Computed values

## Mn2O3 [Pbca, No. 61]
r2SCAN+U results
opposite-spin valence band edge below the VBM: 2.40 eV
energy of the other spin channel's band edge above the conduction band minimum: 2.16 eV

## Sr2PtGa4Sn2 [I4/mmm, No. 139]
r2SCAN meta-GGA results
imaginary part of the dielectric constant due to interband transitions at 3 eV: 18
imaginary part of the dielectric constant due to interband transitions at 5 eV: 4.9

## EuRu2P2 [I4/mmm, No. 139]
r2SCAN meta-GGA results
volume-normalised absorption cross-section of a small spherical particle in water over 400–700 nm: 17 μm²/μm³
volume-normalised absorption cross-section of a small spherical particle in water over 700–1350 nm: 7.1 μm²/μm³

## Cs2SnOS2 [C2/m, No. 12]
HSE06 hybrid DFT results
calculated minimum direct band gap: 3.50 eV
calculated band gap including spin-orbit coupling: 3.50 eV
calculated direct gap Eg,dir with spin-orbit coupling included: 3.51 eV